First-principles data

α-cristobalite SiO2(101) with 4.9 single silanols per nm², reaction O-SiH(NMe2)2* + NH3 → O-Si(NH2)(NMe2)2* + H2 (co-reactant's ligand exchange; following O-H* + SiH(NMe2)3 → O-SiH(NMe2)2* + HNMe2; the grafted Si is bonded to one O of the surface), 1.63 nm² cell
functional: r2SCAN+rVV10
remark: not checked against measurements
adsorption energy before reaction (negative if bound): -0.65 eV
reaction energy (from the separated reactants to the separated products): -0.64 eV
reaction energy (from the separated reactants to the separated products, at the best site found): -0.76 eV
reaction energy (from the separated reactants to the adsorbed products, before desorption): -0.26 eV

Si(110) with H termination away from the reaction site, reaction SiHCl3(g) → SiCl3* + H* (dissociative adsorption) at two top atoms that face each other across a trough (bare Si and bare Si), in-plane supercell area 1.25 nm²
functional: rev-vdW-DF2//r2SCAN+rVV10
remark: not checked against measurements
adsorption energy before reaction (negative if bound): -0.31 eV
reaction energy (from the separated reactants to the product): -2.33 eV

β-Si3N4(0001) with respective NH2 and NH surface densities of 6.0 and 6.0 nm⁻², reaction N-H* + AlMe2Cl → N-AlMe2* + HCl (first ligand exchange), A_cell = 1.50 nm²
functional: RPBE//r2SCAN+rVV10
remark: not checked against measurements
adsorption energy before reaction (negative if bound): -0.81 eV
reaction energy (from the separated reactants to the separated products): 0.83 eV
reaction energy (from the separated reactants to the separated products, at the best site found): 1.18 eV
reaction energy (from the separated reactants to the adsorbed products, before desorption): 0.85 eV
desorption energy of the gaseous product: -0.02 eV

bare rutile TiO2(110), reaction AlMe3 → AlMe2* + Me* (dissociative adsorption), in-plane supercell area 1.15 nm²
functional: RPBE//r2SCAN+rVV10
remark: not checked against measurements; sensitive to the slab's thickness
adsorption energy before reaction (negative if bound): -0.06 eV
reaction energy (from the separated reactants to the product, at the best site found): -0.78 eV

hydrogen-terminated germanium (111) with one Ge-H bond per top-layer atom, etch step (*Ge)3GeH + NF2(g) → (*Ge)3Ge• + NHF2(g) (NF2• taking H), A_cell = 1.25 nm²
functional: HSE06-D3(BJ)//r2SCAN+rVV10 with a ωB97M-V cluster correction
remark: not checked against measurements
adsorption energy before reaction (negative if bound): -0.10 eV
reaction energy (from the separated reactants to the separated products): -0.22 eV
reaction energy (from the separated reactants to the adsorbed products, before desorption): -0.39 eV
desorption energy of the gaseous product: 0.17 eV

GaN(10-10) surface with one terminal Ga-F bond per top-layer Ga and one terminal N-H bond per top-layer N, etch step *GaF + HCl(g) → *GaF-Cl + H (on 1 N) (HCl splitting its H-Cl bond), A_cell = 0.99 nm²
functional: RPBE//r2SCAN+rVV10
remark: not checked against measurements
adsorption energy before reaction (negative if bound): -0.02 eV
reaction energy (from the separated reactants to the product): 1.14 eV

m-HfO2(-111) surface, adsorbate-free, reaction MgCp2 → Mg(C5H5)* + C5H5* (dissociative adsorption), A_cell = 1.31 nm²
functional: rev-vdW-DF2//r2SCAN+rVV10
remark: not checked against measurements
adsorption energy before reaction (negative if bound): -0.90 eV
reaction energy (from the separated reactants to the product): -1.81 eV
reaction energy (from the separated reactants to the product, at the best site found): -2.01 eV

F/Si0.5Ge0.5(100)-(2×1) at a coverage of one F on each dimer atom, etch step (*Ge)(*Si)GeF2 + HF(g) → (*Ge)GeF3 + *SiH (HF breaking the Ge-Si back bond; once the site has reacted with 1 F2), at the Ge (initially F 1.72/1.78 Å, Si 2.40 Å, Ge 2.43 Å) where the 2.40 Å bond breaks, 1.22 nm² cell area
functional: RPBE//r2SCAN+rVV10
remark: not checked against measurements; one random arrangement of the alloy
adsorption energy before reaction (negative if bound): -0.03 eV
reaction energy (from the separated reactants to the product): 0.14 eV

clean β2(2×4) reconstruction of InAs(001), reaction Sb(CH3)3(g) → Sb(CH3)2* + CH3* (dissociative adsorption) at the two atoms of one dimer (bare As and bare As), for a top dimer in a 2.96 nm² periodic cell
functional: HSE06-D3(BJ)//r2SCAN+rVV10
remark: not checked against measurements; the adsorbed state is at another site
adsorption energy before reaction (negative if bound): -1.38 eV

clean GaAs(111)A-2×2, reaction Si2H6(g) → SiH3* + SiH3* (dissociative adsorption; SiH3 goes to the Ga atom and SiH3 to the As atom) at two bonded surface atoms (bare Ga and bare As), 1.66 nm² cell
functional: r2SCAN+rVV10
remark: not checked against measurements
adsorption energy before reaction (negative if bound): -0.39 eV
reaction energy (from the separated reactants to the product): -0.33 eV

otherwise H-covered 4H-SiC(0001), reaction H(g) + Cl* → HCl(g) (abstraction by a radical) at a surface Si atom, co-adsorbed H on an adjacent Si, slab supercell with 0.98 nm² surface area per side
functional: ωB97M-V//r2SCAN+rVV10 with a CCSD(T) cluster correction
remark: not checked against measurements
adsorption energy before reaction (negative if bound): -0.01 eV
reaction energy (from the separated reactants to the separated products): 0.37 eV
reaction energy (from the separated reactants to the adsorbed products, before desorption): 0.23 eV
desorption energy of the gaseous product: 0.14 eV

InF3(01-12), ligand transfer F* + HI → I* + HF, which hands I to a top In atom (originally bonded to 6 F), 1.17 nm² cell
functional: rev-vdW-DF2//r2SCAN+rVV10
remark: not checked against measurements
adsorption energy before reaction (negative if bound): -0.37 eV
reaction energy (from the separated reactants to the separated products): -0.66 eV
reaction energy (from the separated reactants to the adsorbed products, before desorption): -1.07 eV
desorption energy of the gaseous product: 0.41 eV

hydroxylated α-Al2O3(0001), with 15.3 bridging OH per nm², reaction O-H* + Si(OMe)4 → O-Si(OMe)3* + MeOH (first ligand exchange), 1.37 nm² cell
functional: r2SCAN+rVV10
remark: not checked against measurements
adsorption energy before reaction (negative if bound): -0.87 eV
reaction energy (from the separated reactants to the separated products): -0.48 eV
reaction energy (from the separated reactants to the separated products, at the best site found): -0.65 eV
reaction energy (from the separated reactants to the adsorbed products, before desorption): -1.23 eV
desorption energy of the gaseous product: 0.75 eV

unpassivated In0.5Ga0.5As(110) surface, etch step *InF + HF(g) → *InF-F + H (on 1 As) (HF splitting its H-F bond; once the site has reacted with 1 HF), A_cell = 1.46 nm²
functional: r2SCAN+rVV10
remark: not checked against measurements; the alloy is an ordered stand-in
adsorption energy before reaction (negative if bound): -1.26 eV

otherwise clean AlN(11-20), reaction NH3(g) + C2H5* → NH2* + C2H6(g) (exchange with a surface group; the molecule's H atom bonds to the surface group's C atom, and the rest of the molecule stays on the surface) at a surface Al atom, an adjacent nitrogen terminated by hydrogen, lateral cell area 1.07 nm²
functional: HSE06-D3(BJ)//r2SCAN+rVV10
remark: not checked against measurements
adsorption energy before reaction (negative if bound): -1.78 eV
reaction energy (from the separated reactants to the separated products): -0.90 eV

(01-12) surface of α-AlF3 at its hexacoordinate site, ligand transfer F* + AlCl(CH3)2 → CH3* + AlFCl(CH3), which hands CH3 to a top Al atom (originally bonded to 6 F; already with 1 CH3 in place of as many F), 1.92 nm² slab cell
functional: HSE06-D3(BJ)//r2SCAN+rVV10
remark: not checked against measurements
adsorption energy before reaction (negative if bound): -2.10 eV
reaction energy (from the separated reactants to the adsorbed products, before desorption): -0.44 eV
reaction energy (from the separated reactants to the separated products, in the surface's lowest form found): 1.07 eV